Simulation summary

At the PBEsol level, GaAlLi2I8 (C2) (remark: doubtful: it relaxed to a cell whose proportions differ from the given one's by over 8%) shows a mean clamped-ion dielectric constant of 3.798 and a n_avg (long-wavelength limit, mean over directions) of 1.949.
At the PET-OMat-S (machine-learned potential) level, TaMoCN (Pmm2) shows a formation enthalpy of -0.69 eV per atom.
According to optB88-vdW, Mo2WSe2Te4 (P-6m2) has a computed bandgap energy of 0.55 eV.
According to vdW-DF3-opt2, PdAuY2 (Fm-3m) has a computed bandgap energy of 0.00 eV.
At the r²SCAN level, Hg3Cd3Se5Te (P3m1) shows a formation enthalpy of -0.48 eV per atom.
At the PBEsol level, Pb6SnTe7 (R-3m) shows a formation enthalpy of -0.36 eV per atom.
At the vdW-DF3-opt1 level, Pt2CoAl3 (P4/mmm) (+1.5% uniaxial strain along [110]) shows a frequency of the lowest Γ-point optical mode (negative values denote imaginary frequencies) of 47.58 cm-1.
At the mBEEF level, chalcopyrite CuAlS2 (I-42d) (+2% uniaxial strain along [001]) shows an E(ε) − E(0) of 1.288 meV per atom and a uniaxial stress σ (positive in tension) of 1.100 GPa.
At the PBEsol level, Si2S3O (C2) (biaxially strained by +2% in the (010) plane) shows an average volume per atom of 20.8 Å3/atom.
At the optB88-vdW level, Sn4N4At3Br (Fmm2) (remark: doubtful: it includes the strain energy of another functional's geometry) shows a formation enthalpy of 0.04 eV per atom.
According to SevenNet-l3i5 (machine-learned potential), SnNi2Zr2 (Cmmm) (biaxially strained by +1.5% in the (010) plane) (remark: without LO-TO splitting) has a top zone-centre optical mode of 231 cm-1.
According to SevenNet-l3i5 (machine-learned potential), Ru2NiAl3 (P4/mmm) has a formation enthalpy of -0.68 eV per atom.
At the SOGGA level, YLaRbKTe4 (P2/m) (biaxially strained by -1.6% in the (001) plane) shows an average volume per atom of 36.0 Å3/atom.
At the LDA level, IrRuZrSi2 (I-4m2) shows a formation enthalpy of -0.89 eV per atom.
At the r²SCAN level, MgZn5TeSSe4 (Cm) shows an average volume per atom of 23.7 Å3/atom.
According to WC, RuTiSr2O6 (Fm-3m) (remark: doubtful: it includes the strain energy of another functional's geometry) has a formation enthalpy of -2.60 eV per atom.
At the HSE06 level, Cd3LiRbO4 (Cm) (uniaxially strained by +0.5% along [010]) shows an average volume per atom of 15.6 Å3/atom.
At the HSE06 level, Co4WTa (Cmmm) (same cell size and shape as TaWMo4) shows a near-Fermi-level density of states (DOS, window half-width ≈ 0.2 eV) of 0.526 states/eV per atom, a spin polarization P close to the Fermi level of 4.80 % and a largest on-site spin moment of 2.056 Bohr magnetons.
According to HSE06, TaBiSrBaO6 (Cm) has a computed bandgap energy of 3.59 eV.
According to SG4, CaBaSe2 (P63/mmc) has a formation enthalpy of -1.96 eV per atom.
At the SG4 level, AgZnIn (F-43m) shows an average volume per atom of 20.6 Å3/atom.
According to SevenNet-l3i5 (machine-learned potential), RhPt2Sn2 (P-3m1) (remark: without LO-TO splitting) has a top zone-centre optical mode of 178 cm-1.
According to HSE06, half-Heusler YNiBi (F-43m) (at 4 GPa) (remark: doubtful: the run may have ended in a false, metastable or unconverged electronic or spin state) has a computed bandgap energy of 0.30 eV.
According to r²SCAN-L, SbSO (I4/mmm) (uniaxially strained by +1% along [110]) has a near-Fermi-level density of states (DOS, window half-width ≈ 0.2 eV) of 0.088 states/eV per atom.